Calculated properties

formula & space group & system & method & remark & result \\
\hline
rutile titanium(IV) oxide & - & Cr substituting for Ti (Cr_Ti), charge +2, atom: Ti with 6 O at 1.84 to 2.22 Å, 3.6 Å from the defect & r²SCAN ΔSCF & such values missed their lab check, which had only other elements & Ti 2p core-level binding energy shift from the defect-free crystal -0.13 eV; initial-state Ti 2p binding-energy shift with respect to the pristine crystal -0.19 eV; final-state term of the Ti 2p CLS (referenced to the defect-free bulk) 0.06 eV \\
beta-gallia & - & O-Ti pair (Oᵢ–Ti_Ga), charge +1, on the Ga site with 6 O at 1.94 to 2.07 Å and the O site with 3 Ga at 1.84 to 1.94 Å, atom: Ti with 7 O at 1.90 to 2.14 Å, part of the defect & r²SCAN ΔSCF & such values missed their lab check, which had only other elements; less sure, as charge may have moved towards the hole & Ti 2p XPS chemical shift vs. Ti on the Ga site (q = +1) -0.08 eV; final-state component of the Ti 2p CLS (vs. Ti_Ga with q = +1) -0.14 eV \\
bixbyite indium sesquioxide & Ia-3, #206 & vacancy-Ti pair (Va_In–Ti_In), charge -2, on the In site with 6 O at 2.18 Å and the In site with 6 O at 2.13 to 2.23 Å, atom: Ti with 6 O at 1.82 to 2.23 Å, part of the defect & PBEsol ΔSCF on r²SCAN geometries & such values missed their lab check, which had only other elements & Ti 2p XPS chemical shift vs. Ti on the In site (q = +1) -1.24 eV \\
monoclinic HfO2 & P21/c & F on O's site next to Ti on Hf's site, charge +1, on the O site with 3 Hf at 2.04 to 2.14 Å, atom: Ti with 6 O at 1.89 to 2.27 Å and 1 F at 2.14 Å, part of the defect & HSE06 ΔSCF on r²SCAN geometries & such values missed their lab check, which had only other elements & Ti 2p XPS chemical shift vs. Ti on the Hf site (q = 0) 0.39 eV \\
4H-carborundum & - & Ti-F pair (Ti_Si–F_C), 4H polytype, charge +1, on the C site with 4 Si at 1.88 to 1.90 Å and the Si site with 4 C at 1.88 to 1.89 Å, atom: Ti with 3 C at 1.98 to 2.20 Å and 1 F at 2.14 Å, part of the defect & PBEsol ΔSCF on r²SCAN geometries & such values missed their lab check, which had only other elements & Ti 2p XPS chemical shift vs. Ti on the Si site (q = 0) 0.24 eV \\
monoclinic HfO₂(010) sandwiched between TiN(001) electrodes & - & Ti atom (bonded to 1 C at 1.95 Å and 5 N at 2.08 to 2.21 Å; bonded to the added C; in the electrode's outer plane) at interstitial C (2.1 Å into the monoclinic HfO2(010) from the electrode's outer plane) in a stack & r²SCAN ΔSCF & atoms' shifts narrowly missed their lab check; one small model of the interface; the stack has a lower, rebuilt form; includes a wider rearrangement of the stack; atoms move off their sites & Ti 2p CLS vs. the same atom with the defect absent 0.34 eV \\
hafnium zirconate & Pc, #7 & H-Ti pair (Hᵢ–Ti_Hf), polar orthorhombic phase, Hf and Zr in alternate (001) planes, charge +1, atom: Ti with 7 O at 1.97 to 2.23 Å and 1 H at 2.34 Å, part of the defect & r²SCAN ΔSCF & such values missed their lab check, which had only other elements & Ti 2p XPS chemical shift vs. Ti on the Hf site (q = 0) 0.34 eV; Ti 2p BE shift due to initial-state effects, relative to the Ti-on-Hf defect at q = 0 0.41 eV; final-state component of the Ti 2p CLS (vs. Ti_Hf with q = 0) -0.07 eV \\
TiN(001)/a-HfO₂/a-SiO₂/TiN(001) with 1.7 nm⁻² of excess O & - & Ti atom (bonded to 5 N at 1.99 to 2.17 Å and 1 Cl at 2.69 Å; bonded to the added Cl; in the electrode's outer plane against the amorphous HfO2) at Cl on O's site (2.4 Å into the amorphous HfO2 from the electrode's outer plane) in a stack & PBEsol ΔSCF on r²SCAN geometries & atoms' shifts narrowly missed their lab check; one small model of the interface; the stack has a lower, rebuilt form; includes a wider rearrangement of the stack & Ti 2p CLS vs. the same atom with the defect absent -0.29 eV; Ti 2p ΔBE, initial-state part (with defect minus without, same atom) -0.29 eV; core-hole screening contribution to the Ti 2p shift with respect to the same atom in the absence of the defect 0.00 eV \\
antiferrodistortive strontium titanium oxide & - & Cd substituting for Ti (Cd_Ti), charge -2, atom: Ti with 6 O at 1.80 to 2.01 Å, 3.9 Å from the defect & r²SCAN ΔSCF & such values missed their lab check, which had only other elements & Ti 2p core-level binding energy shift from the defect-free crystal -0.23 eV; initial-state Ti 2p binding-energy shift with respect to the pristine crystal -0.33 eV; final-state term of the Ti 2p CLS (referenced to the defect-free bulk) 0.10 eV \\
zircon-type hafnium(IV) silicate & - & Ti-Si pair (Ti_Hf–Si_Hf), charge 0, atom: Ti with 8 O at 1.86 to 2.69 Å, part of the defect & HSE06 ΔSCF on r²SCAN geometries & such values missed their lab check, which had only other elements & Ti 2p XPS chemical shift vs. Ti on the Hf site (q = 0) -0.25 eV \\
TiN(001)/amorphous Ta₂O₅/TiN(001) with an excess of 5.2 O atoms nm⁻² & - & Ti atom (bonded to 4 O at 1.82 to 2.06 Å and 1 N at 1.95 Å; bonded to the added O; 1.9 Å into the amorphous Ta2O5 from the electrode's outer plane) at interstitial O (1.8 Å into the amorphous Ta2O5 from the electrode's outer plane) in a stack & LAK ΔSCF on r²SCAN geometries & atoms' shifts narrowly missed their lab check; one small model of the interface; includes a wider rearrangement of the stack; atoms move off their sites; a final state screened by an electron from the metal, up to 1 eV under the poorly screened one & Ti 2p CLS vs. the same atom with the defect absent 0.47 eV \\